Simulation summary

r²SCAN+rVV10 run on amorphous SiO2 with 4.1 OH per nm², reaction O-H* + Ru(C6H6)(chd) → O-Ru(C6H6)(chd·H)* (Ru(C6H6)(chd) = (benzene)(1,3-cyclohexadiene)ruthenium) at a full inhibitor layer of (dimethylamino)trimethylsilane (bound by SiMe3(NMe2) + H* → SiC3H9* + C2H7N; 2.8 per nm²), 1.45 nm² cell (remark: a spectator ligand has slipped on or left its metal; one patch of a glass that a learned potential made; the slab has a lower form) finished: Bader charge of the reacting O atom at the transition state = -1.44 e, Bader charge of the reacting H atom at the transition state = 0.23 e, Bader charge of the reacting Ru atom at the transition state = 0.67 e, Bader charge of the reacting C atom at the transition state = -0.11 e